Relaxed structures from a DFT study of these cases:
- a 2-atom Re cluster on bare wurtzite ZnO(10-10)
- a single Re adatom on bare wurtzite ZnO(10-10)
- a 3-atom Re cluster on bare wurtzite ZnO(10-10)
- a 4-atom Re cluster on bare wurtzite ZnO(10-10)
- a 5-atom Re cluster on bare wurtzite ZnO(10-10)
- a 6-atom Re cluster on bare wurtzite ZnO(10-10)

They can include metastable forms and reference structures, such as a clean host or a free molecule. Learned potentials proposed many of the starting structures, and made any amorphous part.

A slab (O64ReZn64, net moment 5 μB), relaxed in r2SCAN+rVV10 with the first 64 atoms held:
129
Lattice="12.9027 0 0 0 10.3924 0 0 0 27.8" pbc="T T F"
O 1.607 1.972 2
O 4.833 1.972 2
O 8.059 1.972 2
O 11.284 1.972 2
O 1.607 7.168 2
O 4.833 7.168 2
O 8.059 7.168 2
O 11.284 7.168 2
Zn 1.607 0.163 2.344
Zn 4.833 0.163 2.344
Zn 8.059 0.163 2.344
Zn 11.284 0.163 2.344
Zn 1.607 5.359 2.344
Zn 4.833 5.359 2.344
Zn 8.059 5.359 2.344
Zn 11.284 5.359 2.344
Zn 3.22 2.578 2.815
Zn 6.446 2.578 2.815
Zn 9.671 2.578 2.815
Zn 12.897 2.578 2.815
Zn 3.22 7.774 2.815
Zn 6.446 7.774 2.815
Zn 9.671 7.774 2.815
Zn 12.897 7.774 2.815
O 3.22 4.541 2.964
O 6.446 4.541 2.964
O 9.671 4.541 2.964
O 12.897 4.541 2.964
O 3.22 9.737 2.964
O 6.446 9.737 2.964
O 9.671 9.737 2.964
O 12.897 9.737 2.964
O 3.22 1.941 4.765
O 6.446 1.941 4.765
O 9.671 1.941 4.765
O 12.897 1.941 4.765
O 3.22 7.137 4.765
O 6.446 7.137 4.765
O 9.671 7.137 4.765
O 12.897 7.137 4.765
Zn 3.22 5.179 4.878
Zn 6.446 5.179 4.878
Zn 9.671 5.179 4.878
Zn 12.897 5.179 4.878
Zn 3.22 10.376 4.878
Zn 6.446 10.376 4.878
Zn 9.671 10.376 4.878
Zn 12.897 10.376 4.878
Zn 1.607 2.556 5.675
Zn 4.833 2.556 5.675
Zn 8.059 2.556 5.675
Zn 11.284 2.556 5.675
Zn 1.607 7.752 5.675
Zn 4.833 7.752 5.675
Zn 8.059 7.752 5.675
Zn 11.284 7.752 5.675
O 1.607 4.53 5.758
O 4.833 4.53 5.758
O 8.059 4.53 5.758
O 11.284 4.53 5.758
O 1.607 9.726 5.758
O 4.833 9.726 5.758
O 8.059 9.726 5.758
O 11.284 9.726 5.758
O 1.607 1.93 7.548
O 4.813 1.938 7.565
O 8.059 1.931 7.566
O 11.304 1.938 7.565
Zn 4.843 5.149 7.638
Zn 8.058 5.15 7.642
Zn 11.273 5.149 7.638
Zn 1.607 5.153 7.635
O 1.607 7.132 7.558
O 4.843 7.129 7.558
O 8.059 7.129 7.561
O 11.274 7.128 7.558
Zn 1.608 10.362 7.624
Zn 4.831 10.362 7.636
Zn 11.285 10.362 7.636
Zn 8.059 10.35 7.65
Zn 6.434 2.569 8.448
Zn 9.684 2.57 8.448
Zn 3.227 7.749 8.436
Zn 12.89 7.749 8.435
Zn 6.449 7.782 8.442
Zn 9.668 7.781 8.442
Zn 0.027 2.598 8.479
Zn 3.188 2.599 8.479
O 3.225 4.558 8.531
O 12.892 4.557 8.531
O 0.006 9.714 8.547
O 3.209 9.714 8.548
O 6.45 4.53 8.551
O 9.667 4.531 8.551
O 6.437 9.741 8.567
O 9.681 9.741 8.567
O 0.019 1.955 10.347
O 3.197 1.956 10.347
Zn 3.261 0.019 10.411
Zn 12.856 0.018 10.41
O 6.436 1.934 10.369
O 9.683 1.935 10.369
O 3.228 7.112 10.357
O 6.448 7.135 10.355
O 9.67 7.134 10.355
O 12.889 7.112 10.356
Zn 0.014 5.11 10.491
Zn 3.199 5.11 10.491
Zn 6.444 5.163 10.494
Zn 9.672 5.162 10.495
Zn 6.431 10.366 10.522
Zn 9.685 10.367 10.522
Zn 4.806 2.755 10.981
Zn 8.059 2.751 10.969
Zn 11.314 2.754 10.982
Zn 1.607 7.869 10.952
Zn 4.836 7.936 10.977
Zn 11.281 7.936 10.977
Zn 8.059 7.951 10.975
O 1.607 4.491 11.281
O 4.835 4.57 11.313
O 8.058 4.562 11.308
O 11.282 4.569 11.313
O 4.795 9.75 11.335
O 11.322 9.75 11.335
O 8.058 9.761 11.318
O 1.607 9.719 11.366
Zn 1.608 2.62 11.486
Re 1.606 0.578 13.084

A slab (O64ReZn64, net moment 5 μB), relaxed in r2SCAN+rVV10 with the first 64 atoms held:
129
Lattice="12.9027 0 0 0 10.3924 0 0 0 27.8" pbc="T T F"
O 1.607 1.972 2
O 4.833 1.972 2
O 8.059 1.972 2
O 11.284 1.972 2
O 1.607 7.168 2
O 4.833 7.168 2
O 8.059 7.168 2
O 11.284 7.168 2
Zn 1.607 0.163 2.344
Zn 4.833 0.163 2.344
Zn 8.059 0.163 2.344
Zn 11.284 0.163 2.344
Zn 1.607 5.359 2.344
Zn 4.833 5.359 2.344
Zn 8.059 5.359 2.344
Zn 11.284 5.359 2.344
Zn 3.22 2.578 2.815
Zn 6.446 2.578 2.815
Zn 9.671 2.578 2.815
Zn 12.897 2.578 2.815
Zn 3.22 7.774 2.815
Zn 6.446 7.774 2.815
Zn 9.671 7.774 2.815
Zn 12.897 7.774 2.815
O 3.22 4.541 2.964
O 6.446 4.541 2.964
O 9.671 4.541 2.964
O 12.897 4.541 2.964
O 3.22 9.737 2.964
O 6.446 9.737 2.964
O 9.671 9.737 2.964
O 12.897 9.737 2.964
O 3.22 1.941 4.765
O 6.446 1.941 4.765
O 9.671 1.941 4.765
O 12.897 1.941 4.765
O 3.22 7.137 4.765
O 6.446 7.137 4.765
O 9.671 7.137 4.765
O 12.897 7.137 4.765
Zn 3.22 5.179 4.878
Zn 6.446 5.179 4.878
Zn 9.671 5.179 4.878
Zn 12.897 5.179 4.878
Zn 3.22 10.376 4.878
Zn 6.446 10.376 4.878
Zn 9.671 10.376 4.878
Zn 12.897 10.376 4.878
Zn 1.607 2.556 5.675
Zn 4.833 2.556 5.675
Zn 8.059 2.556 5.675
Zn 11.284 2.556 5.675
Zn 1.607 7.752 5.675
Zn 4.833 7.752 5.675
Zn 8.059 7.752 5.675
Zn 11.284 7.752 5.675
O 1.607 4.53 5.758
O 4.833 4.53 5.758
O 8.059 4.53 5.758
O 11.284 4.53 5.758
O 1.607 9.726 5.758
O 4.833 9.726 5.758
O 8.059 9.726 5.758
O 11.284 9.726 5.758
O 1.607 7.127 7.549
O 1.607 1.936 7.558
O 4.843 1.933 7.558
O 8.059 1.934 7.561
O 11.273 1.933 7.558
Zn 1.607 5.166 7.624
Zn 4.831 5.167 7.636
Zn 11.285 5.167 7.636
O 4.812 7.135 7.566
O 8.059 7.128 7.566
O 11.305 7.135 7.566
Zn 1.607 10.349 7.635
Zn 4.844 10.345 7.639
Zn 8.059 10.347 7.642
Zn 11.273 10.346 7.638
Zn 8.058 5.155 7.651
Zn 3.228 2.553 8.434
Zn 6.449 2.588 8.442
Zn 9.668 2.588 8.443
Zn 12.889 2.553 8.434
Zn 6.434 7.767 8.446
Zn 9.683 7.767 8.448
Zn 0.028 7.797 8.479
Zn 3.186 7.797 8.48
O 3.225 9.755 8.534
O 12.892 9.755 8.534
O 0.006 4.518 8.55
O 3.208 4.519 8.55
O 6.436 4.547 8.568
O 9.681 4.546 8.568
O 6.45 9.728 8.552
O 9.667 9.728 8.553
O 0.018 7.155 10.349
O 3.199 7.155 10.35
O 3.226 1.921 10.355
O 6.448 1.945 10.355
O 9.669 1.944 10.356
O 12.89 1.92 10.356
Zn 3.263 5.22 10.411
Zn 12.855 5.22 10.412
O 6.436 7.137 10.367
O 9.683 7.137 10.369
Zn 6.43 5.177 10.525
Zn 9.686 5.177 10.526
Zn 0.016 10.309 10.493
Zn 3.198 10.311 10.493
Zn 6.447 10.367 10.496
Zn 9.672 10.365 10.498
Zn 1.607 2.682 10.949
Zn 4.835 2.743 10.978
Zn 11.282 2.743 10.978
Zn 8.058 2.763 10.975
Zn 4.807 7.96 10.976
Zn 8.059 7.952 10.97
Zn 11.314 7.957 10.978
O 4.795 4.556 11.339
O 8.058 4.572 11.323
O 11.322 4.556 11.337
O 1.607 9.687 11.286
O 4.836 9.774 11.312
O 8.059 9.763 11.314
O 11.282 9.772 11.315
O 1.607 4.531 11.363
Zn 1.609 7.819 11.492
Re 1.618 5.772 13.085

A slab (O64ReZn64, net moment 1 μB), relaxed in r2SCAN+rVV10 with the first 64 atoms held:
129
Lattice="12.9027 0 0 0 10.3924 0 0 0 27.8" pbc="T T F"
O 1.607 1.972 2
O 4.833 1.972 2
O 8.059 1.972 2
O 11.284 1.972 2
O 1.607 7.168 2
O 4.833 7.168 2
O 8.059 7.168 2
O 11.284 7.168 2
Zn 1.607 0.163 2.344
Zn 4.833 0.163 2.344
Zn 8.059 0.163 2.344
Zn 11.284 0.163 2.344
Zn 1.607 5.359 2.344
Zn 4.833 5.359 2.344
Zn 8.059 5.359 2.344
Zn 11.284 5.359 2.344
Zn 3.22 2.578 2.815
Zn 6.446 2.578 2.815
Zn 9.671 2.578 2.815
Zn 12.897 2.578 2.815
Zn 3.22 7.774 2.815
Zn 6.446 7.774 2.815
Zn 9.671 7.774 2.815
Zn 12.897 7.774 2.815
O 3.22 4.541 2.964
O 6.446 4.541 2.964
O 9.671 4.541 2.964
O 12.897 4.541 2.964
O 3.22 9.737 2.964
O 6.446 9.737 2.964
O 9.671 9.737 2.964
O 12.897 9.737 2.964
O 3.22 1.941 4.765
O 6.446 1.941 4.765
O 9.671 1.941 4.765
O 12.897 1.941 4.765
O 3.22 7.137 4.765
O 6.446 7.137 4.765
O 9.671 7.137 4.765
O 12.897 7.137 4.765
Zn 3.22 5.179 4.878
Zn 6.446 5.179 4.878
Zn 9.671 5.179 4.878
Zn 12.897 5.179 4.878
Zn 3.22 10.376 4.878
Zn 6.446 10.376 4.878
Zn 9.671 10.376 4.878
Zn 12.897 10.376 4.878
Zn 1.607 2.556 5.675
Zn 4.833 2.556 5.675
Zn 8.059 2.556 5.675
Zn 11.284 2.556 5.675
Zn 1.607 7.752 5.675
Zn 4.833 7.752 5.675
Zn 8.059 7.752 5.675
Zn 11.284 7.752 5.675
O 1.607 4.53 5.758
O 4.833 4.53 5.758
O 8.059 4.53 5.758
O 11.284 4.53 5.758
O 1.607 9.726 5.758
O 4.833 9.726 5.758
O 8.059 9.726 5.758
O 11.284 9.726 5.758
O 4.827 1.929 7.55
O 4.815 7.125 7.544
Zn 8.098 0 7.582
O 1.633 1.922 7.574
O 11.286 1.94 7.57
O 8.061 1.963 7.559
Zn 1.603 5.144 7.646
Zn 4.82 5.151 7.64
Zn 8.051 5.158 7.642
Zn 11.268 5.158 7.647
O 1.583 7.13 7.57
O 8.044 7.129 7.553
O 11.239 7.139 7.585
Zn 4.836 10.361 7.628
Zn 11.313 10.357 7.64
Zn 1.632 10.342 7.654
Zn 6.419 2.633 8.429
Zn 9.673 2.608 8.449
Zn 3.215 7.73 8.448
Zn 12.865 7.775 8.446
Zn 0.012 2.567 8.451
Zn 3.252 2.571 8.503
O 12.885 4.528 8.54
Zn 6.428 7.729 8.466
Zn 9.615 7.768 8.493
O 6.478 9.714 8.452
O 9.682 9.734 8.51
O 3.213 4.529 8.552
O 6.436 4.576 8.553
O 9.658 4.568 8.583
O 0.014 9.735 8.571
O 3.261 9.705 8.601
Zn 6.893 10.377 10.239
O 6.496 1.892 10.257
O 3.248 1.855 10.381
O 9.646 1.91 10.357
O 12.896 1.93 10.38
O 3.22 7.101 10.36
O 12.814 7.133 10.372
O 6.34 7.164 10.354
Zn 9.546 10.328 10.429
Zn 3.28 5.102 10.521
Zn 6.373 5.2 10.535
Zn 12.876 5.151 10.488
Zn 9.6 5.264 10.54
O 9.48 7.258 10.464
Zn 3.193 10.317 10.501
Zn 12.861 10.353 10.531
Zn 8.037 2.804 10.927
Zn 1.648 2.729 10.966
Zn 11.26 2.761 10.951
Zn 1.571 7.863 10.966
Zn 11.197 7.947 10.983
Zn 4.719 8.057 11.058
Zn 7.866 8.168 11.131
Zn 4.901 2.49 11.314
O 4.841 4.358 11.287
O 1.603 4.551 11.27
O 8.009 4.587 11.324
O 11.231 4.581 11.266
O 1.599 9.687 11.311
O 11.175 9.781 11.267
Re 5.842 9.78 12.428
O 5.008 0.93 12.627
O 7.035 8.636 13.021

A slab (O64ReZn64, net moment 5 μB), relaxed in PBEsol with the first 64 atoms held:
129
Lattice="12.9027 0 0 0 10.3924 0 0 0 27.8" pbc="T T F"
O 1.607 1.972 2
O 4.833 1.972 2
O 8.059 1.972 2
O 11.284 1.972 2
O 1.607 7.168 2
O 4.833 7.168 2
O 8.059 7.168 2
O 11.284 7.168 2
Zn 1.607 0.163 2.344
Zn 4.833 0.163 2.344
Zn 8.059 0.163 2.344
Zn 11.284 0.163 2.344
Zn 1.607 5.359 2.344
Zn 4.833 5.359 2.344
Zn 8.059 5.359 2.344
Zn 11.284 5.359 2.344
Zn 3.22 2.578 2.815
Zn 6.446 2.578 2.815
Zn 9.671 2.578 2.815
Zn 12.897 2.578 2.815
Zn 3.22 7.774 2.815
Zn 6.446 7.774 2.815
Zn 9.671 7.774 2.815
Zn 12.897 7.774 2.815
O 3.22 4.541 2.964
O 6.446 4.541 2.964
O 9.671 4.541 2.964
O 12.897 4.541 2.964
O 3.22 9.737 2.964
O 6.446 9.737 2.964
O 9.671 9.737 2.964
O 12.897 9.737 2.964
O 3.22 1.941 4.765
O 6.446 1.941 4.765
O 9.671 1.941 4.765
O 12.897 1.941 4.765
O 3.22 7.137 4.765
O 6.446 7.137 4.765
O 9.671 7.137 4.765
O 12.897 7.137 4.765
Zn 3.22 5.179 4.878
Zn 6.446 5.179 4.878
Zn 9.671 5.179 4.878
Zn 12.897 5.179 4.878
Zn 3.22 10.376 4.878
Zn 6.446 10.376 4.878
Zn 9.671 10.376 4.878
Zn 12.897 10.376 4.878
Zn 1.607 2.556 5.675
Zn 4.833 2.556 5.675
Zn 8.059 2.556 5.675
Zn 11.284 2.556 5.675
Zn 1.607 7.752 5.675
Zn 4.833 7.752 5.675
Zn 8.059 7.752 5.675
Zn 11.284 7.752 5.675
O 1.607 4.53 5.758
O 4.833 4.53 5.758
O 8.059 4.53 5.758
O 11.284 4.53 5.758
O 1.607 9.726 5.758
O 4.833 9.726 5.758
O 8.059 9.726 5.758
O 11.284 9.726 5.758
O 1.607 1.941 7.568
O 4.844 1.936 7.565
O 8.059 1.935 7.568
O 11.272 1.936 7.565
Zn 1.608 5.171 7.623
Zn 4.838 5.167 7.634
Zn 11.278 5.167 7.634
O 1.607 7.133 7.559
O 4.814 7.136 7.573
O 8.059 7.127 7.572
O 11.302 7.136 7.573
Zn 4.846 10.347 7.64
Zn 8.059 10.346 7.645
Zn 11.271 10.347 7.64
Zn 1.607 10.352 7.636
Zn 8.059 5.153 7.654
Zn 3.23 2.557 8.443
Zn 12.887 2.556 8.443
Zn 6.451 2.589 8.453
Zn 9.666 2.589 8.453
Zn 0.023 7.807 8.48
Zn 3.191 7.806 8.481
Zn 6.436 7.771 8.455
Zn 9.68 7.771 8.456
O 0.006 4.526 8.563
O 3.208 4.527 8.565
O 6.437 4.55 8.589
O 9.68 4.551 8.589
O 6.45 9.733 8.57
O 9.667 9.733 8.57
O 3.225 9.764 8.55
O 12.892 9.765 8.55
O 3.238 1.931 10.378
O 6.45 1.947 10.375
O 9.668 1.948 10.375
O 12.879 1.931 10.378
Zn 3.31 5.239 10.404
Zn 12.806 5.239 10.399
O 6.437 7.138 10.385
O 9.68 7.138 10.386
O 0.011 7.168 10.362
O 3.202 7.168 10.364
Zn 6.44 5.181 10.548
Zn 9.678 5.181 10.548
Zn 0.01 10.317 10.508
Zn 3.205 10.317 10.509
Zn 6.447 10.369 10.518
Zn 9.67 10.37 10.518
Zn 1.607 2.674 10.935
Zn 4.846 2.767 10.986
Zn 8.058 2.779 10.979
Zn 11.271 2.767 10.987
Zn 4.816 7.984 10.977
Zn 8.058 7.974 10.968
Zn 11.301 7.985 10.977
O 1.607 9.715 11.318
O 8.059 9.777 11.349
O 1.606 4.54 11.411
O 4.801 4.574 11.384
O 8.059 4.581 11.37
O 11.318 4.574 11.385
O 4.835 9.79 11.353
O 11.282 9.79 11.353
Zn 1.606 7.847 11.477
Re 1.59 5.756 12.977

A slab (O64ReZn64, net moment 5 μB), relaxed in rev-vdW-DF2 with the first 64 atoms held:
129
Lattice="12.9027 0 0 0 10.3924 0 0 0 27.8" pbc="T T F"
O 1.607 1.972 2
O 4.833 1.972 2
O 8.059 1.972 2
O 11.284 1.972 2
O 1.607 7.168 2
O 4.833 7.168 2
O 8.059 7.168 2
O 11.284 7.168 2
Zn 1.607 0.163 2.344
Zn 4.833 0.163 2.344
Zn 8.059 0.163 2.344
Zn 11.284 0.163 2.344
Zn 1.607 5.359 2.344
Zn 4.833 5.359 2.344
Zn 8.059 5.359 2.344
Zn 11.284 5.359 2.344
Zn 3.22 2.578 2.815
Zn 6.446 2.578 2.815
Zn 9.671 2.578 2.815
Zn 12.897 2.578 2.815
Zn 3.22 7.774 2.815
Zn 6.446 7.774 2.815
Zn 9.671 7.774 2.815
Zn 12.897 7.774 2.815
O 3.22 4.541 2.964
O 6.446 4.541 2.964
O 9.671 4.541 2.964
O 12.897 4.541 2.964
O 3.22 9.737 2.964
O 6.446 9.737 2.964
O 9.671 9.737 2.964
O 12.897 9.737 2.964
O 3.22 1.941 4.765
O 6.446 1.941 4.765
O 9.671 1.941 4.765
O 12.897 1.941 4.765
O 3.22 7.137 4.765
O 6.446 7.137 4.765
O 9.671 7.137 4.765
O 12.897 7.137 4.765
Zn 3.22 5.179 4.878
Zn 6.446 5.179 4.878
Zn 9.671 5.179 4.878
Zn 12.897 5.179 4.878
Zn 3.22 10.376 4.878
Zn 6.446 10.376 4.878
Zn 9.671 10.376 4.878
Zn 12.897 10.376 4.878
Zn 1.607 2.556 5.675
Zn 4.833 2.556 5.675
Zn 8.059 2.556 5.675
Zn 11.284 2.556 5.675
Zn 1.607 7.752 5.675
Zn 4.833 7.752 5.675
Zn 8.059 7.752 5.675
Zn 11.284 7.752 5.675
O 1.607 4.53 5.758
O 4.833 4.53 5.758
O 8.059 4.53 5.758
O 11.284 4.53 5.758
O 1.607 9.726 5.758
O 4.833 9.726 5.758
O 8.059 9.726 5.758
O 11.284 9.726 5.758
O 1.607 1.938 7.586
O 4.844 1.936 7.586
O 8.059 1.937 7.59
O 11.273 1.936 7.585
Zn 1.607 5.161 7.647
O 1.607 7.133 7.58
O 4.814 7.137 7.596
O 8.059 7.128 7.593
O 11.303 7.137 7.596
Zn 8.059 5.143 7.681
Zn 4.839 5.157 7.66
Zn 11.278 5.157 7.66
Zn 1.607 10.339 7.66
Zn 4.845 10.336 7.665
Zn 8.059 10.338 7.671
Zn 11.272 10.336 7.665
Zn 3.228 2.54 8.5
Zn 12.889 2.539 8.5
Zn 6.449 2.575 8.512
Zn 9.668 2.575 8.512
Zn 0.023 7.788 8.543
Zn 3.191 7.787 8.544
Zn 6.437 7.756 8.515
Zn 9.68 7.756 8.516
O 0.006 4.522 8.617
O 3.208 4.522 8.617
O 6.436 4.549 8.647
O 9.681 4.549 8.648
O 6.45 9.732 8.627
O 9.667 9.732 8.627
O 3.225 9.76 8.609
O 12.892 9.76 8.609
O 6.447 1.941 10.449
O 9.671 1.941 10.449
O 0.022 7.156 10.443
O 3.192 7.156 10.444
O 3.235 1.927 10.45
O 12.882 1.927 10.45
Zn 3.295 5.213 10.478
Zn 12.822 5.213 10.476
O 6.437 7.133 10.461
O 9.68 7.133 10.461
Zn 6.439 5.164 10.628
Zn 9.679 5.164 10.628
Zn 0.01 10.302 10.585
Zn 3.204 10.302 10.585
Zn 6.444 10.351 10.594
Zn 9.673 10.351 10.594
Zn 1.607 2.647 11.092
Zn 4.843 2.739 11.134
Zn 8.058 2.744 11.128
Zn 11.274 2.739 11.134
Zn 4.808 7.949 11.123
Zn 8.058 7.947 11.118
Zn 11.309 7.949 11.123
O 1.607 9.712 11.436
O 1.607 4.535 11.537
O 4.792 4.567 11.494
O 8.059 4.566 11.484
O 11.325 4.568 11.494
O 4.834 9.775 11.467
O 8.059 9.771 11.464
O 11.283 9.775 11.467
Zn 1.607 7.83 11.604
Re 1.602 5.732 13.157

A slab (O64Re2Zn64, net moment 2 μB), relaxed in r2SCAN+rVV10 with the first 64 atoms held:
130
Lattice="12.9027 0 0 0 10.3924 0 0 0 27.8" pbc="T T F"
O 1.607 1.972 2
O 4.833 1.972 2
O 8.059 1.972 2
O 11.284 1.972 2
O 1.607 7.168 2
O 4.833 7.168 2
O 8.059 7.168 2
O 11.284 7.168 2
Zn 1.607 0.163 2.344
Zn 4.833 0.163 2.344
Zn 8.059 0.163 2.344
Zn 11.284 0.163 2.344
Zn 1.607 5.359 2.344
Zn 4.833 5.359 2.344
Zn 8.059 5.359 2.344
Zn 11.284 5.359 2.344
Zn 3.22 2.578 2.815
Zn 6.446 2.578 2.815
Zn 9.671 2.578 2.815
Zn 12.897 2.578 2.815
Zn 3.22 7.774 2.815
Zn 6.446 7.774 2.815
Zn 9.671 7.774 2.815
Zn 12.897 7.774 2.815
O 3.22 4.541 2.964
O 6.446 4.541 2.964
O 9.671 4.541 2.964
O 12.897 4.541 2.964
O 3.22 9.737 2.964
O 6.446 9.737 2.964
O 9.671 9.737 2.964
O 12.897 9.737 2.964
O 3.22 1.941 4.765
O 6.446 1.941 4.765
O 9.671 1.941 4.765
O 12.897 1.941 4.765
O 3.22 7.137 4.765
O 6.446 7.137 4.765
O 9.671 7.137 4.765
O 12.897 7.137 4.765
Zn 3.22 5.179 4.878
Zn 6.446 5.179 4.878
Zn 9.671 5.179 4.878
Zn 12.897 5.179 4.878
Zn 3.22 10.376 4.878
Zn 6.446 10.376 4.878
Zn 9.671 10.376 4.878
Zn 12.897 10.376 4.878
Zn 1.607 2.556 5.675
Zn 4.833 2.556 5.675
Zn 8.059 2.556 5.675
Zn 11.284 2.556 5.675
Zn 1.607 7.752 5.675
Zn 4.833 7.752 5.675
Zn 8.059 7.752 5.675
Zn 11.284 7.752 5.675
O 1.607 4.53 5.758
O 4.833 4.53 5.758
O 8.059 4.53 5.758
O 11.284 4.53 5.758
O 1.607 9.726 5.758
O 4.833 9.726 5.758
O 8.059 9.726 5.758
O 11.284 9.726 5.758
O 4.81 7.136 7.54
O 8.082 7.136 7.54
O 1.611 1.919 7.563
O 4.816 1.936 7.557
O 8.075 1.936 7.557
O 11.28 1.919 7.563
Zn 1.611 5.169 7.641
Zn 4.818 5.173 7.634
Zn 8.073 5.173 7.634
Zn 11.281 5.169 7.641
O 1.632 7.149 7.591
O 11.26 7.149 7.591
Zn 4.78 10.361 7.606
Zn 8.111 10.361 7.606
Zn 1.617 10.331 7.663
Zn 11.274 10.331 7.663
Zn 6.446 2.619 8.374
Zn 12.897 2.572 8.439
Zn 6.446 7.758 8.423
O 6.446 9.731 8.409
Zn 3.212 2.579 8.46
Zn 9.68 2.579 8.461
O 12.897 4.536 8.542
O 6.446 4.55 8.503
Zn 3.261 7.771 8.522
Zn 9.63 7.771 8.522
Zn 12.897 7.771 8.454
O 3.217 4.54 8.564
O 9.674 4.54 8.564
O 3.236 9.738 8.615
O 9.655 9.738 8.615
O 12.897 9.73 8.571
Zn 6.445 0.072 10.168
O 6.446 7.11 10.224
O 6.445 2.005 10.287
O 3.236 1.906 10.373
O 9.655 1.907 10.373
O 12.897 1.927 10.358
Zn 6.445 5.18 10.441
O 12.897 7.142 10.382
O 3.289 7.173 10.447
O 9.603 7.173 10.448
Zn 3.223 5.189 10.506
Zn 9.669 5.189 10.506
Zn 12.897 5.166 10.492
Zn 12.897 10.35 10.526
Zn 3.277 10.322 10.568
Zn 9.614 10.323 10.567
Zn 1.617 2.739 10.967
Zn 11.275 2.739 10.967
Zn 4.829 2.772 10.974
Zn 8.062 2.772 10.974
Zn 1.624 7.931 11.009
Zn 11.268 7.931 11.009
O 1.61 4.553 11.3
O 4.844 4.582 11.315
O 8.047 4.582 11.314
O 11.281 4.553 11.3
O 1.63 9.753 11.333
O 11.261 9.753 11.333
Zn 4.912 7.637 11.39
Zn 7.98 7.634 11.392
O 4.999 9.884 11.379
O 7.892 9.886 11.379
Re 6.448 9.15 12.667
Re 6.45 8.444 14.695

A slab (O64Re2Zn64), relaxed in r2SCAN+rVV10 with the first 64 atoms held:
130
Lattice="12.9027 0 0 0 10.3924 0 0 0 27.8" pbc="T T F"
O 1.607 1.972 2
O 4.833 1.972 2
O 8.059 1.972 2
O 11.284 1.972 2
O 1.607 7.168 2
O 4.833 7.168 2
O 8.059 7.168 2
O 11.284 7.168 2
Zn 1.607 0.163 2.344
Zn 4.833 0.163 2.344
Zn 8.059 0.163 2.344
Zn 11.284 0.163 2.344
Zn 1.607 5.359 2.344
Zn 4.833 5.359 2.344
Zn 8.059 5.359 2.344
Zn 11.284 5.359 2.344
Zn 3.22 2.578 2.815
Zn 6.446 2.578 2.815
Zn 9.671 2.578 2.815
Zn 12.897 2.578 2.815
Zn 3.22 7.774 2.815
Zn 6.446 7.774 2.815
Zn 9.671 7.774 2.815
Zn 12.897 7.774 2.815
O 3.22 4.541 2.964
O 6.446 4.541 2.964
O 9.671 4.541 2.964
O 12.897 4.541 2.964
O 3.22 9.737 2.964
O 6.446 9.737 2.964
O 9.671 9.737 2.964
O 12.897 9.737 2.964
O 3.22 1.941 4.765
O 6.446 1.941 4.765
O 9.671 1.941 4.765
O 12.897 1.941 4.765
O 3.22 7.137 4.765
O 6.446 7.137 4.765
O 9.671 7.137 4.765
O 12.897 7.137 4.765
Zn 3.22 5.179 4.878
Zn 6.446 5.179 4.878
Zn 9.671 5.179 4.878
Zn 12.897 5.179 4.878
Zn 3.22 10.376 4.878
Zn 6.446 10.376 4.878
Zn 9.671 10.376 4.878
Zn 12.897 10.376 4.878
Zn 1.607 2.556 5.675
Zn 4.833 2.556 5.675
Zn 8.059 2.556 5.675
Zn 11.284 2.556 5.675
Zn 1.607 7.752 5.675
Zn 4.833 7.752 5.675
Zn 8.059 7.752 5.675
Zn 11.284 7.752 5.675
O 1.607 4.53 5.758
O 4.833 4.53 5.758
O 8.059 4.53 5.758
O 11.284 4.53 5.758
O 1.607 9.726 5.758
O 4.833 9.726 5.758
O 8.059 9.726 5.758
O 11.284 9.726 5.758
O 1.6 7.128 7.545
O 11.291 7.128 7.545
O 1.621 1.944 7.56
O 4.84 1.932 7.56
O 8.051 1.932 7.56
O 11.27 1.944 7.56
Zn 1.608 5.172 7.622
Zn 4.831 5.168 7.643
Zn 8.06 5.168 7.643
Zn 11.284 5.172 7.622
O 4.81 7.135 7.576
O 8.082 7.135 7.577
Zn 4.841 10.338 7.642
Zn 8.05 10.338 7.642
Zn 1.631 10.355 7.63
Zn 11.26 10.355 7.63
Zn 12.897 2.513 8.441
Zn 3.234 2.563 8.447
Zn 6.446 2.591 8.442
Zn 9.657 2.562 8.447
Zn 12.897 7.851 8.442
O 12.897 4.487 8.549
Zn 3.173 7.779 8.505
Zn 6.446 7.753 8.455
Zn 9.719 7.779 8.505
O 3.228 9.741 8.542
O 9.663 9.742 8.542
O 12.897 9.805 8.504
O 3.203 4.529 8.572
O 9.688 4.529 8.572
O 6.446 4.551 8.575
O 6.446 9.717 8.55
O 12.897 7.203 10.246
O 6.446 1.933 10.348
Zn 12.896 5.296 10.311
O 3.226 1.911 10.364
O 9.666 1.911 10.364
O 12.897 1.902 10.377
Zn 3.289 5.222 10.446
Zn 9.602 5.223 10.445
O 3.185 7.149 10.388
O 6.446 7.13 10.385
O 9.706 7.149 10.388
Zn 6.446 5.17 10.542
Zn 12.897 10.231 10.484
Zn 3.19 10.29 10.503
Zn 9.701 10.29 10.504
Zn 6.446 10.35 10.491
Zn 1.612 2.653 10.974
Zn 4.837 2.723 10.988
Zn 8.054 2.722 10.988
Zn 11.279 2.654 10.975
Zn 4.807 7.952 10.984
Zn 8.084 7.952 10.984
O 4.817 4.535 11.349
O 8.074 4.535 11.349
O 1.602 9.673 11.294
O 11.289 9.672 11.294
O 4.836 9.768 11.315
O 8.056 9.768 11.315
O 1.616 4.517 11.393
O 11.275 4.518 11.393
Zn 1.524 7.795 11.483
Zn 11.368 7.794 11.483
Re 1.073 5.714 12.972
Re 11.82 5.713 12.973
